Calculated properties

OsSbTe [P21/c, no. 14] by HSE06 with spin–orbit coupling -> undoped electrical conductivity over relaxation time along the best-conducting direction at 900 K 0.0030 ×10¹⁸ per Ω m s, second-largest principal value of intrinsic σ/τ at 900 K 0.0024 ×10¹⁸ per Ω m s, σ/τ (no doping, third principal direction, T = 900 K) 0.0018 ×10¹⁸ per Ω m s
MgSeO3·2H2O [P21/c, no. 14], n-type carriers by r²SCAN with spin–orbit coupling -> Seebeck coefficient at 600 K and a carrier concentration of 1e+18 cm⁻³ -696 μV/K, Seebeck coefficient at 600 K and a carrier concentration of 1e+19 cm⁻³ -498 μV/K, Seebeck coefficient at 600 K and a carrier concentration of 1e+20 cm⁻³ -302 μV/K, Seebeck coefficient at 600 K and a carrier concentration of 1e+21 cm⁻³ -123 μV/K
CoGa2Se4 [I-4] by DFT (r2SCAN) -> percentage change in lattice constant a for a volume change of 1% 0.36, Δc/c (%) per 1% ΔV/V 0.28
TaW [Pm-3m] by PBEsol with spin–orbit coupling -> superconducting transition temperature for μ* = 0.10 0.49 K, superconducting transition temperature for μ* = 0.16 0.00 K
vanadium dioxyfluoride (VO2F) [Pnma, no. 62], n-type carriers by r²SCAN with spin–orbit coupling -> Seebeck coefficient at 300 K and a carrier concentration of 1e+18 cm⁻³ -697 μV/K, Seebeck coefficient at 300 K and a carrier concentration of 1e+19 cm⁻³ -498 μV/K, Seebeck coefficient at 300 K and a carrier concentration of 1e+20 cm⁻³ -303 μV/K, Seebeck coefficient at 300 K and a carrier concentration of 1e+21 cm⁻³ -132 μV/K
Ag2ZnSiO4 [Pc, no. 7], n-type carriers by r²SCAN with spin–orbit coupling (remark: The undoped crystal's own electrons and holes change the coefficient by 10 μV/K or more up to 10¹⁸ per cm³ at 900 K, and the second set's often at heavier doping and lower temperature too. Those values hang on the gap, and on giving electrons and holes the same relaxation time. r2SCAN usually makes a gap too narrow. HSE06 gives these bands a gap of 2.18 eV) -> maximum power factor per unit relaxation time (PF/τ) at 300 K 2.4 ×10¹⁰ W/(m K² s), maximum power factor per unit relaxation time (PF/τ) at 600 K 6.8 ×10¹⁰ W/(m K² s), maximum power factor per unit relaxation time (PF/τ) at 900 K 12 ×10¹⁰ W/(m K² s)
Sn5Te6 [R-3m] by PBEsol with spin–orbit coupling -> resistivity ρa at T = 300 K 75 μΩ cm, c-axis resistivity at 300 K 79 μΩ cm
NbBr4 [C2/m] by HSE06 with spin–orbit coupling -> intrinsic Seebeck coefficient at 900 K with DOS scattering -897 μV/K